| formula | symmetry | case | functional | remark | result |
|---|---|---|---|---|---|
| clean Co(0001) | - | ethanol adsorbed, 0.84 nm² cell | optB88-vdW//r²SCAN+rVV10 | not checked against measurements | molecular adsorption energy (negative if bound) -0.69 eV |
| aqueous cleavage of the Ge-O bond of Ge(OH)3-OSiH3 (a cluster model of SiGe's oxide) by H2O2 (keeping its O-O bond) | - | 3 further explicit waters, etchant at 1 mol/L, an alternative to the lowest path found, associative path | ωB97M-V/C-PCM//B3LYP-D4 | this method missed its lab check | Gibbs energy barrier at 25 °C (largest rise from the reactants or any minimum reached first) 77.0 kJ/mol |
| amorphous InGaZnO4 with 6.9 OH per nm² | - | reaction O-H* + SiH3(NiPr2) → O-SiH3* + HNiPr2 (first ligand exchange), 1.16 nm² cell | HSE06-D3(BJ)//r²SCAN+rVV10 | not checked against measurements; one patch of a glass that a learned potential made; the by-product is still bonded | reaction energy (from the separated reactants to the adsorbed products, before desorption) -1.25 eV; desorption energy of the gaseous product 0.47 eV |
| C49 HfSi2 | Cmcm | (100) top surface, current in that plane and perpendicular to [001], single crystal with fully diffuse surfaces | r²SCAN + a Boltzmann size-effect model | not checked against measurements; its bulk resistivity comes from a calculation that missed its lab check | thin-film resistivity at 295 K (5 nm thick) 75.6 μΩ cm; thin-film resistivity at 295 K (10 nm thick) 56.8 μΩ cm; thin-film resistivity at 295 K (20 nm thick) 46.4 μΩ cm |